Calculated properties

A 2D sheet of NaH$_2$I in P2$_1$/m, no. 11 (N = 2 layers) was studied in DFT-LDA, where its cleavage energy equals 0.1 J/m^2.

Sr$_2$YCu$_3$O$_6$ in P4/mmm, no. 123 was studied in MACE-MPA-0 (machine-learned potential), where its shear modulus (VRH average) equals 28.97 GPa, its Hill-averaged Young's modulus equals 78.95 GPa, its single-crystal elastic constant C11 equals 196.1 GPa, its single-crystal elastic constant C12 equals 83.05 GPa, its single-crystal elastic constant C13 equals 44.13 GPa and its single-crystal elastic constant C33 equals 147.4 GPa.

Within DFT (PBEsol), the point defect B$_{Be}$ (site 1 of 2) in MgBe$_2$Te$_3$ in Cc, no. 9 (1/12 substitution) (remark: doubtful) is found to have a ΔE$_{sub}$ of 3.3 eV.

The neutral point defect Pt$_{Mg}$ in MgHfPt$_2$Bi$_2$ in Fdd2, no. 43 (24-atom simulation cell, with respect to the elemental phases) was studied in optPBE-vdW (remark: doubtful: it includes the strain energy of another functional's geometry), where its formation enthalpy equals 2.2 eV.

The (010) surface of ScAlO3 in P21/m (8.1 Å film) was studied in r2SCAN meta-GGA, where its theoretical minimum direct energy gap equals 4.263 eV.

The (100) facet of LaRuNAs in P4/nmm, no. 129 (6.1 Å thick film) was studied in MVS, where its workfunction equals 3.4 eV.

Within EV93, the point defect Sb$_{S}$ (site 2 of 3) in enargite-type Cu$_3$PS$_4$ (dopant: Sb, 12.5%) is found to have a theoretical highest occupied to lowest unoccupied eigenvalue gap of 0.000 eV.

Within HSEsol, the neutral point defect Vac$_{C}$ (site 5 of 6) in Nb$_2$WSi$_3$C$_6$ in P3m1, no. 156 (48-atom simulation cell) is found to have a DOS within ~0.4 eV of E$_F$ of 0.226 states/eV per atom.